First-principles data

## tetragonal In2CuPS2 in I-4m2, interstitial hydrogen atom
r²SCAN with HSE06 band edges results
(+1/0) charge transition level above the VBM: 0.97 eV
(+1/0) charge transition level below the CBM: 0.01 eV